| Compound | Space group | System | Method | Average nearest-neighbor distance [angstrom] | Film thickness (nucleus to nucleus) [angstrom] | Shortest interatomic contact [angstrom] |
|---|---|---|---|---|---|---|
| ordered InAs<sub>0.8</sub>Sb<sub>0.2</sub> (11-20) | R3m, no. 160 | 6.6 Å film | PBEsol | 2.652 | 5.247 | 2.616 |
| ordered NiGe<sub>0.5</sub>Si<sub>0.5</sub> (100) | Pmn2<sub>1</sub>, no. 31 | 6.8 Å film | PBE | 2.298 | 5.230 | 2.247 |
| HP3-silicon(IV) sulfide (110) | - | 9.7 Å film | PBEsol | 2.085 | 9.335 | 1.947 |
| PdCoOSe (11-20) | R3m, no. 160 | 9.5 Å film | PBE | 2.025 | 9.179 | 1.771 |
| beta-HgS | F-43m | (110) surface, 8.3 Å film | PBEsol | 2.480 | 6.613 | 2.477 |
| TiW<sub>2</sub> intermetallic | C2/m, no. 12 | (110) facet, 7.8 Å film | PBE | 2.604 | 6.319 | 2.518 |
| MgY<sub>2</sub>C<sub>2</sub> (magnesium yttrium carbide) | P-6m2, no. 187 | (11-20) facet, 7.5 Å film | PBEsol | 2.241 | 5.619 | 2.056 |
| Cu3Al2 | C2/m | (001) surface, 15.5 Å film | PBEsol | 2.470 | 13.02 | 2.387 |
| ordered Hf<sub>0.5</sub>Ti<sub>0.5</sub>Si<sub>2</sub> (110) | F222, no. 22 | 6.3 Å film | PBEsol | 2.482 | 5.609 | 2.415 |
| TiMoGe<sub>2</sub>Si<sub>2</sub> (100) | C2, no. 5 | 4.2 Å film | PBE | 2.565 | 3.183 | 2.544 |
| TaMoN<sub>2</sub> (tantalum molybdenum nitride) | P6<sub>3</sub>/mmc, no. 194 | (11-20) facet, 5.8 Å film | PBE | 2.066 | 4.275 | 2.056 |
| FeCoNi intermetallic | P3m1, no. 156 | (11-20) facet, 4.0 Å film | PBE | 2.358 | 2.143 | 2.318 |
| oP10-chromium tetraboride (010) | - | 10.9 Å film | r²SCAN | 1.766 | 10.07 | 1.613 |
| CuPt-ordered GaAlAs2 | R3m | (11-20) surface, 8.1 Å film | PBE | 2.468 | 6.624 | 2.450 |
| Hf<sub>4</sub>CP<sub>4</sub> (100) | I4/mmm, no. 139 | 9.1 Å film | PBEsol | 2.387 | 7.633 | 2.039 |
| rock-salt InN | Fm-3m | (001) surface, 9.3 Å film | PBEsol | 2.302 | 6.939 | 2.299 |